First-principles data

In experiments on SnO2 (tetragonal, P42/mnm), the formation enthalpy is -580.7 kJ/mol (298 K). At the r2SCAN level, anatase-type SnO2 (I41/amd) shows an E_f of -1.81 eV per atom. At the PBE level, SrAl2TiO6 (I-42m, tetragonal) shows an E_f of -2.78 eV per atom. According to PBEsol, Co3Ag (P-6m2, hexagonal) has an E_f of 0.26 eV per atom. At the PET-OMAD-S+D3(BJ) (machine-learned potential) level, Mo2SSe2Te (P3m1, trigonal) (remark: without LO-TO splitting) shows a highest Γ-point phonon frequency of 421 cm^-1. According to PBE, ordered Zr0.2Hf0.8N (R-3m, rhombohedral) has a density of states within about 0.2 eV of the Fermi energy of 0.314 states/eV per atom. According to PET-OMAD-S (machine-learned potential), ordered Sn0.2Si0.8C (R3m, rhombohedral) (+2.25% shear strain between [1-100] and [0001]) has an E_strained − E_unstrained of 2.155 meV atom⁻¹ and a τ_shear of 2.646 GPa. According to LDA, Ta3Mo (P4/mmm, tetragonal) (-2.25% biaxial strain in the (001) plane, other dimensions held) (remark: without LO-TO splitting) has a highest Γ-point phonon frequency of 222 cm^-1. At the PBEsol level, Li4NCl (R-3m) (-3% biaxial strain in the (0001) plane) shows a lowest optical phonon frequency at Γ (imaginary shown as negative) of 144.2 cm^-1 and an orientationally averaged electronic relative permittivity ε_r,∞ of 4.159.